Calculated properties

Compound & Symmetry & Method & Result \\
\hline
SrNi2Ir & R-3m, no. 166 & r2SCAN & L* (CIELAB colour) 80; colour parameter a* -1; b* 2; CIE 1976 a,b chroma 3 \\
K3TaTe3S & R3m & r2SCAN+rVV10 & average volume per atom 36.0 Å³ per atom \\
TaAu5 & P4/mmm, no. 123 & r2SCAN & shear elastic modulus 31.2 GPa; Young's modulus E 88.2 GPa; Poisson's ratio (μ) 0.41; mass density 18.4 g/cm³; bulk modulus B 166 GPa; AU 0.50 \\
CsCu2Sc3Te6 & C2/m & r2SCAN+rVV10 & average atomic basin volume of cesium from Bader analysis 39.2 Å^3; average atomic basin volume of copper from Bader analysis 15.1 Å^3; average atomic basin volume of scandium from Bader analysis 11.6 Å^3; average atomic basin volume of tellurium from Bader analysis 40.6 Å^3 \\